Computed values

| crystal | symmetry | case | functional | remark | result |
|---|---|---|---|---|---|
| K3CeP2S8 | P21/c | (12-1) surface, ending in K4S2 over K2Ce2S10 | r²SCAN+rVV10 | - | mean of the two principal surface stresses (tension positive) 0.1 N/m |
| MoAl5 | P321, No. 150 | (10-10) slab, terminated by Mo3Al17 over Mo4Al16 | r2SCAN | - | Δz of surface Mo (positive away from the slab center) -0.21 Å |
| NdOCl | P4/nmm | interstitial H | HSE06 | 4f levels left out | transition level ε(1+/1-) measured from the VBM 4.06 eV; transition level ε(1+/1-) measured down from the CBM 2.00 eV |
| silver fluorosulfate | P21, No. 4 | nitrogen atom occupying an oxygen lattice site (N(O)), under growth conditions most conducive to the defect, on the 2a site at (0.06, 0.27, 0.75) | r²SCAN with HSE06 band edges | further charges may be stable | formation energy for EF in the middle of the band gap 2.91 eV |
| Sc2CrB6 | Pbam, No. 55 | (010) slab, terminated by a half-occupied layer of B over a half-occupied layer of B and B | r2SCAN | - | magnetization integrated within the sphere around each topmost Cr atom 1.18 μB |
| Al6Ge5 | R-3c, No. 167 | germanium vacancy (V(Ge)), atomic position 18e: 0.35, 0, 0.25 | r²SCAN with HSE06 band edges | - | luminescence band width at 300 K for capture of an electron by the defect with charge 0 0.20 eV |
| Ga7BN8 | Cm, No. 8 | gallium self-interstitial (Ga(i)) | r²SCAN with HSE06 band edges | further charges may be stable | 0–0 transition energy for hole capture starting from charge state +2 2.55 eV; reorganisation energy λ for hole capture by a centre of charge +2 1.12 eV; average phonon energy for hole capture in charge state +2 84 meV; lower limit on the Huang–Rhys factor for hole capture by a center of charge +2 13.3; classical barrier ΔEb for non-radiative hole capture in the +2 charge state 0.46 eV; luminescence peak if a centre of charge +2 captures a hole radiatively 1.43 eV |
| gamma-tellurium dioxide | - | tellurium self-interstitial (Te(i)), at the allowed chemical potentials that minimize its formation energy | r²SCAN with HSE06 band edges | - | ΔEf(q = +4) with the Fermi energy at the VBM -4.83 eV; ΔEf(q = +3) with the Fermi energy at the VBM -2.81 eV; ΔEf(q = +2) with the Fermi energy at the VBM -1.62 eV; ΔEf(q = +1) with the Fermi energy at the VBM 1.10 eV; ΔEf(q = 0) with the Fermi energy at the VBM 3.19 eV; ΔEf(q = -1) with the Fermi energy at the VBM 6.82 eV |